Simulation summary

MnPd10 (C2/m, monoclinic) by AM05 → density of states within about 0.4 eV of the Fermi energy 1.470 states/eV per atom, DOS spin polarization near EF 7.27 %, largest atomic spin magnetic moment 4.014 μ_B
Sr3Pt4Zn4 (I-42m), neutral Sr vacancy, 33-atom cell by DFT-HSE06 → density of states within about 0.4 eV of the Fermi energy 0.301 states/eV per atom
TaNbCo3Cu (Amm2), Mo substituting for Ta, 1 in 6 by rev-vdW-DF2 → density of states within about 0.4 eV of the Fermi energy 1.312 states/eV per atom
Mg8In6AlCd (I4/mmm, tetragonal) by DFT-PBEsol → density of states within about 0.4 eV of the Fermi energy 0.385 states/eV per atom, ΔH_mix relative to Mg4In3Cd (P4/mmm) and Mg4In3Al (P4/mmm) 3.284 meV/atom
W3VS7Te (P3m1), neutral Te-on-S antisite (site 2 of 7), 36-atom cell by r2SCAN+D3(BJ) → density of states within about 0.4 eV of the Fermi energy 0.118 states/eV per atom, DOS spin polarization near EF -51.37 %, net spin magnetization integrated over the cell 2.998 μ_B, largest atomic spin magnetic moment 0.897 μ_B
HfZrVSe6 (R3, rhombohedral) by rVV10 → density of states within about 0.4 eV of the Fermi energy 0.473 states/eV per atom, DOS spin polarization near EF 71.65 %, largest atomic spin magnetic moment 1.333 μ_B
CaMgIn (I4/mmm), neutral O interstitial, 30-atom cell by DFT (LDA) → density of states within about 0.4 eV of the Fermi energy 0.626 states/eV per atom
La3Ru (Pnma, orthorhombic), Cu_{Ru} center, sublattice concentration 1/8 by DFT-HSE06 → density of states within about 0.4 eV of the Fermi energy 0.912 states/eV per atom
Pd2In3 (P-3m1, trigonal) by DFT-HSE06 (remark: doubtful) → density of states within about 0.4 eV of the Fermi energy 0.272 states/eV per atom
CuAu23Si4 (I4/mmm) by DFT-r2SCAN → density of states within about 0.4 eV of the Fermi energy 0.300 states/eV per atom
ThCr2Si2-type BaRh2As2 (I4/mmm), Ru substituting for Rh, 10% Ru by DFT-PBEsol → density of states within about 0.4 eV of the Fermi energy 0.595 states/eV per atom
MgZr5In6 (P-1), neutral In interstitial, 24-atom cell by DFT-PBEsol → density of states within about 0.4 eV of the Fermi energy 0.558 states/eV per atom
La2Pd6BSn (C2/m), neutral Sn interstitial, 30-atom cell by DFT-r2SCAN → density of states within about 0.4 eV of the Fermi energy 0.449 states/eV per atom
Zr2MoSi2 (P4/mbm, tetragonal) by MS-B86bl → density of states within about 0.4 eV of the Fermi energy 0.386 states/eV per atom
PdAu3In3Sn3 (P3m1, trigonal), Sn_{Au} (q = 0) center (next to 1 Au, 1 In and 6 Sn), cell size N_atoms = 30 by DFT-HSE06 (remark: doubtful) → density of states within about 0.4 eV of the Fermi energy 0.330 states/eV per atom
Ca2PtPd3Si4 (P-4m2, tetragonal), Pt_{Si} (q = 0) center (site 1 of 3), cell size N_atoms = 40 by r2SCAN+SOC → density of states within about 0.4 eV of the Fermi energy 0.443 states/eV per atom